First-principles data

Na1 Sb1 Se2 (#15) was studied in r2SCAN+rVV10, where its calculated energy gap equals 0.56 eV. As measured, Na1 Sb1 Se2 (Fm-3m) has a band gap of 1.3 eV (298 K, approximate).